Computed values

wet-etch step in which aqueous OH⁻ breaks the Si-O bond of the SiO2 cluster model Si(OH)F2-OSiH3, 6 extra explicit H2O, [etchant] = 1 M, associative pathway by r²SCAN-D4/SMD//B3LYP-D4 (remark: this method missed its lab check) → reactant-complex free energy at 25 °C, referenced to the free reactants -38.4 kJ/mol, Gibbs free energy change at 25 °C from the separated reactants to transition state 1 (Si-O bond-forming step) -2.0 kJ/mol, relative Gibbs energy of intermediate 1 (adduct, 25 °C, separated reactants = 0) -5.7 kJ/mol, ΔG(TS2, 3 H transfers) vs. separated reactants at 25 °C -5.2 kJ/mol, relative Gibbs energy of the adduct INT2 (25 °C, separated reactants as zero) -55.8 kJ/mol, relative Gibbs energy of TS3 (Si-O scission, 25 °C, separated reactants = 0) -3.4 kJ/mol
a-Ga-Zn-O (cation ratio Ga:Zn = 2:1), Ga atom (bonded to 4 O; 3.63 Å from the defect) at interstitial H (charge -1; as H on metal; nearest metals Ga at 1.6 Å, Zn at 1.9 Å, Ga at 3.0 Å, Ga at 3.3 Å and Ga at 3.6 Å) by DFT-r2SCAN (remark: such values missed their lab check; a learned potential made the glass; usually not the lowest form at this charge; includes a lasting rearrangement of the glass) → ⁷¹Ga C_Q 11.7 MHz, asymmetry parameter η of the electric field gradient tensor 0.68
AlN(10-10), with one NH2 on each top Al and one H on each top N, surface N atom (bonded to 2 H and Al, and to Zn of the adsorbate; donating an H bond to N; level with the adsorbate-free surface's top heavy atom) beside the adsorbed product of the step N-H* + ZnEt2 → N-ZnEt* + C2H6, coverage 1.08 per nm² by r²SCAN on r²SCAN+rVV10 geometries (remark: the product may have lower forms) → net Bader charge of the nitrogen atom in the ground state -1.61 e, Bader atomic charge q(N) in the core-hole final state, hole charge counted -1.40 e
clean (0001) surface of ruthenium, band of the C-O stretch of O bonded to C and Ru (the higher in wavenumber of 2 such; one mode per cell) at the reacting site before the step W(CO)5* → W(CO)4* + CO* (earlier: W(CO)6 dissociates at its bond to CO), 1.0 nm² supercell by rev-vdW-DF2 (remark: such values missed their lab check in r2SCAN+rVV10) → harmonic frequency 1519 cm⁻¹